First-principles data

1. tetragonal SrTaO2N (space group P4/mmm), (110)-oriented surface: r2SCAN+rVV10 specific surface energy 1.46 J m⁻²
2. monoclinic AgSn3Te4 (space group P2/c): r2SCAN+rVV10 magnetic moment 0.00 μB per atom
3. hexagonal Hf4AlC3 (space group P63/mmc), (10-10)-oriented surface: r2SCAN specific surface energy 2.12 J m⁻²
4. rhombohedral Sr2Hf7O16 (space group R-3): an optimally tuned hybrid (PBE-based, with a spin-orbit correction) excess of the minimum direct energy gap over Eg as predicted by the optimally tuned hybrid 0.18 eV
5. tetragonal CaSb2O6 (space group P42/mnm): HSE06 magnetic moment 0.00 μB per atom
6. orthorhombic NaInSn2 (space group P212121): r2SCAN density ρ 5.20 g/cm³, E_hull (compound itself excluded from the hull) 3 meV atom⁻¹, E_coh 2.69 eV atom⁻¹
7. orthorhombic RbCuO2 (space group Cmcm): r2SCAN compression modulus 38 GPa
8. tetragonal CaScBi (space group I4/mmm), nonmagnetic calculation: r2SCAN+rVV10 density ρ 5.71 g/cm³, E_coh 3.79 eV atom⁻¹, electronic DOS g(EF) 1.131 per eV per atom
9. triclinic CaGd4O7 (space group P-1), U: 5, valence: 3: r2SCAN+U, with Gd³⁺ and U = 5 eV r2SCAN+U energy of the highest occupied 4f state -4.6 eV, position of the lowest unoccupied 4f level (r2SCAN+U) 7.0 eV
10. Sc2RhGa8 (space group P4/mmm), (100) surface: r2SCAN specific surface energy 1.16 J m⁻²
11. hexagonal Ba3(BO3)P (space group P63/mmc): G0W0@r2SCAN (with r2SCAN's spin-orbit coupling added) calculated minimum direct band gap (G0W0+SOC) 3.04 eV, calculated offset of the smallest direct gap above the band gap in G0W0 with SOC 0.15 eV
12. monoclinic Ag2HgGeSeS3 (space group Cm): HSE06 formation energy -0.30 eV atom⁻¹
13. wurtzite CdS (space group P63mc): r2SCAN+rVV10 formation energy -0.79 eV atom⁻¹; vs measured: formation enthalpy = -162 kJ/mol (α (hexagonal), 298 K)
14. BaV2O6 (space group C222): r2SCAN (on a learned potential's structures, which DFT didn't relax again where its forces were small, with any size correction from that potential's own relaxations) (remark: here with no correction for the supercell's size) lowest energy barrier for long-range migration of interstitial Cu 0.53 eV
15. CuSn2As3 (space group Cc): r2SCAN+rVV10 crystal elongation from the Wulff construction 1.05
16. Zr3ZnGa3 (space group C2/m), (312) surface: r2SCAN specific surface energy 1.84 J m⁻²
17. tetragonal Cd4BeTe5 (space group I-4), wavelength: 450, thickness: 1000, diameter: 30, bias: 2, gap: HSE06, bands: semilocal: a photodiode's simulation (drift-diffusion, with HSE06's gap and AMSET on r2SCAN's bands) photodetector bandwidth 27.08 GHz, QE at 450 nm 100 %, bandwidth-efficiency product 27.08 GHz, photocurrent density at saturation 2412.9 A/cm²
18. monoclinic Zr8C4O3 (space group C2/m), H_i: r2SCAN H binding energy (one added atom) 0.51 eV, change in cell volume induced by one extra hydrogen atom -0.7 Å³, change in total magnetic moment of the cell on adding one H atom 0.00 μB
19. Hf3N (space group R-3c): r2SCAN+rVV10 compression modulus 163 GPa
20. β-InSe (space group P63/mmc), Cd on In's site: the study of a defect (r2SCAN+rVV10, along one configuration coordinate) total Huang-Rhys (HR) factor of the defect centre 14.7, width of the acceptor-related luminescence band at room temperature 0.29 eV
21. CsCl-type TiIr: r2SCAN maximum on-site magnetic moment 0.47 μB, magnetisation μ0M 0.28 T, absolute value of the spin polarization at EF 61 %
22. triclinic Y6Bi17FeO36 (space group P1), (100)-oriented surface: r2SCAN (remark: perhaps lowered by a distortion) specific surface energy 0.41 J m⁻²
23. monoclinic Ge11SiN16 (space group Pm): r2SCANh calculated E_gap with SO coupling 3.79 eV, density ρ 5.17 g/cm³, E_hull (compound itself excluded from the hull) 3 meV atom⁻¹
24. La3Al5O12 (space group Ia-3d): HSE06 calculated minimum vertical gap between the valence and conduction bands 5.24 eV, calculated E_gap with SO coupling 5.23 eV, density ρ 5.21 g/cm³, E_hull (compound itself excluded from the hull) 55 meV atom⁻¹